Calculated properties

- thermal ALD of NiSi on Ni/Si-terminated NiSi(010) (axes b < a < c) from NiCp(NO), then SiHCl3, then H2, doses: 10 Pa for 2 s then 100 Pa for 10 s then 100 Pa for 10 s, with 5 s purges: a mean-field microkinetic model on rev-vdW-DF2 (worse than guessing on published processes) (remark: this model missed its lab check; growth from the precursor alone may be false; the model has no sink for the precursor's carbon, so any that stays limits growth; some by-products' volatility is assumed; saturation is unsure, as dense layers rebuild the surface; no growth of NiSi, with solid SiO2 favoured; that may be false, as this functional puts deposition too far uphill; not yet steady) net Ni deposition per ALD cycle at 200 °C 0.00 atoms/nm², net Si deposition per ALD cycle at 200 °C 0.00 atoms/nm²
- thermal ALD of Ni on Ni(111) from Ni(EtCp)2, then NH3, then H2, doses: 10 Pa for 2 s then 100 Pa for 10 s then 100 Pa for 10 s, with 5 s purges: a mean-field microkinetic model on optB88-vdW//rev-vdW-DF2 (worse than guessing on published processes) (remark: this model missed its lab check; the model has no sink for the precursor's carbon, so any that stays limits growth; no growth of Ni; that may be false, as this functional puts deposition too far uphill) net Ni deposition per ALD cycle at 200 °C 0.00 atoms/nm²